hybrid DFT (HSE06) predicts that Ba7Ir6O19 (space group C2/m) has a hole density of states mass of 8.6 m_e and an effective density of valence states at 300 K of 6.4e+20 per cm³.

r2SCAN+rVV10 gives HgAu2Se2 (space group C2/m) a hole density of states mass of 0.83 m_e, an effective density of valence states at 300 K of 1.9e+19 per cm³ and a distance to the next valence band of 0.72 eV.

r2SCAN+rVV10 gives zinc fluoride (ZnF2) (space group Cmce) a hole density of states mass of 6.6 m_e, an effective density of valence states at 300 K of 4.2e+20 per cm³ and a distance to the next valence band of 0.00 eV.

r2SCAN+rVV10 predicts that LiAlP2Se6 (space group C2) has a hole density of states mass of 3.2 m_e, an effective density of valence states at 300 K of 1.4e+20 per cm³ and a distance to the next valence band of 0.14 eV.

r2SCAN+rVV10 predicts that GeB2O5 (space group P1) has a hole density of states mass of 7.6 m_e, an effective density of valence states at 300 K of 5.2e+20 per cm³ and a distance to the next valence band of 0.14 eV.

r2SCAN+rVV10 predicts that C2H8BiGeNS4 (space group P21) has a hole density of states mass of 7.2 m_e, an effective density of valence states at 300 K of 4.8e+20 per cm³ and a distance to the next valence band of 0.02 eV.

r2SCAN+rVV10 predicts that C13H14Cl2N2Pb (space group P21/m) has a hole density of states mass of 8.7 m_e, an effective density of valence states at 300 K of 6.4e+20 per cm³ and a distance to the next valence band of 0.00 eV.

r2SCAN+rVV10 gives C7H6AgNO2 (space group Pna21) a hole density of states mass of 2.4 m_e, an effective density of valence states at 300 K of 9.4e+19 per cm³ and a distance to the next valence band of 0.00 eV.

r2SCAN+rVV10 predicts that Er2Te5O13 (space group P-1) has a hole density of states mass of 3.5 m_e, an effective density of valence states at 300 K of 1.7e+20 per cm³ and a distance to the next valence band of 0.10 eV.

r2SCAN+rVV10 predicts that beta-TeO2 (space group Pbca) has a hole density of states mass of 1.2 m_e, an effective density of valence states at 300 K of 3.3e+19 per cm³ and a distance to the next valence band of 0.00 eV.

r2SCAN+rVV10 predicts that CeSc2Br6 (space group C2/m) has a hole density of states mass of 9.1 m_e, an effective density of valence states at 300 K of 6.8e+20 per cm³ and a distance to the next valence band of its spin of 0.00 eV.

r2SCAN+rVV10 predicts that C2H3CuN4S (space group P21/c) has a hole density of states mass of 24 m_e, an effective density of valence states at 300 K of 2.9e+21 per cm³ and a distance to the next valence band of 0.00 eV.

r2SCAN+U+rVV10 predicts that NH4CoPO4·H2O (space group Pnma) has a hole density of states mass of 4.9 m_e, an effective density of valence states at 300 K of 2.7e+20 per cm³ and a distance to the next valence band of its spin of 0.00 eV.

r2SCAN+rVV10 predicts that C10H8Br2CdN2 (space group Pban) has a hole density of states mass of 5.0 m_e, an effective density of valence states at 300 K of 2.8e+20 per cm³ and a distance to the next valence band of 0.00 eV.

r2SCAN+rVV10 gives C18H10FeN6Ni (space group Pnnm) a hole density of states mass of 4.8 m_e, an effective density of valence states at 300 K of 2.6e+20 per cm³ and a distance to the next valence band of 0.00 eV.

r2SCAN+rVV10 gives MgBrCl (space group P21/m) a hole density of states mass of 3.6 m_e, an effective density of valence states at 300 K of 1.7e+20 per cm³ and a distance to the next valence band of 0.00 eV.

r2SCAN+rVV10 predicts that CuN4O10 (space group P21/m) has a hole density of states mass of 12 m_e, an effective density of valence states at 300 K of 1.1e+21 per cm³ and a distance to the next valence band of its spin of 0.11 eV.

r2SCAN+rVV10 predicts that CaAtBr (space group C2/m) has a hole density of states mass of 3.6 m_e, an effective density of valence states at 300 K of 1.7e+20 per cm³ and a distance to the next valence band of 0.02 eV.

r2SCAN+rVV10 gives C8H20I4N2Pb (space group P21/c) a hole density of states mass of 0.76 m_e, an effective density of valence states at 300 K of 1.7e+19 per cm³ and a distance to the next valence band of 0.49 eV.

r2SCAN+rVV10 predicts that iron(II) sulfide (FeS) (space group Cmme) has a hole density of states mass of 3.4 m_e, an effective density of valence states at 300 K of 1.5e+20 per cm³ and a distance to the next valence band of its spin of 0.52 eV.

r2SCAN+rVV10 predicts that indium selenide chloride (InSeCl) (space group P21/c) has a hole density of states mass of 7.9 m_e, an effective density of valence states at 300 K of 5.6e+20 per cm³ and a distance to the next valence band of 0.00 eV.

r2SCAN+rVV10 predicts that Ag4SBr2 (space group P21/m) has a hole density of states mass of 2.4 m_e, an effective density of valence states at 300 K of 9.6e+19 per cm³ and a distance to the next valence band of 0.00 eV.

r2SCAN+rVV10 gives YSBr (space group Pmmn) a hole density of states mass of 1.3 m_e, an effective density of valence states at 300 K of 3.7e+19 per cm³ and a distance to the next valence band of 0.01 eV.

r2SCAN+rVV10 predicts that AuSeO3 (space group P-1) has a hole density of states mass of 4.3 m_e, an effective density of valence states at 300 K of 2.2e+20 per cm³ and a distance to the next valence band of 0.11 eV.

r2SCAN+rVV10 predicts that LiSc2I6 (space group P-1) has a hole density of states mass of 7.6 m_e, an effective density of valence states at 300 K of 5.3e+20 per cm³ and a distance to the next valence band of its spin of 0.15 eV.

HSE06+SOC gives Cu2HgIn2S5 (space group Cm) a hole density of states mass of 1.6 m_e and an effective density of valence states at 300 K of 5.1e+19 per cm³.

r2SCAN+rVV10 predicts that YAgBr4 (space group C2/m) has a hole density of states mass of 1.6 m_e, an effective density of valence states at 300 K of 5.1e+19 per cm³ and a distance to the next valence band of 0.54 eV.

r2SCAN+rVV10 gives Zn(C2NF3)2(AsF6)2 (space group P21/c) a hole density of states mass of 11 m_e, an effective density of valence states at 300 K of 9.4e+20 per cm³ and a distance to the next valence band of 0.00 eV.

r2SCAN+rVV10 gives Sr(OH)Cl·4H2O (space group P-1) a hole density of states mass of 16 m_e, an effective density of valence states at 300 K of 1.7e+21 per cm³ and a distance to the next valence band of 0.01 eV.

r2SCAN+rVV10 predicts that Hg2SiF6 (space group P-1) has a hole density of states mass of 3.0 m_e, an effective density of valence states at 300 K of 1.3e+20 per cm³ and a distance to the next valence band of 1.49 eV.

r2SCAN+rVV10 predicts that Ga2Se5 (space group C2/m) has a hole density of states mass of 1.1 m_e, an effective density of valence states at 300 K of 2.8e+19 per cm³ and a distance to the next valence band of 0.35 eV.

r2SCAN+U+rVV10 gives cobalt dioxide (CoO2) (space group C2/m) a hole density of states mass of 4.1 m_e, an effective density of valence states at 300 K of 2.1e+20 per cm³ and a distance to the next valence band of its spin of 0.11 eV.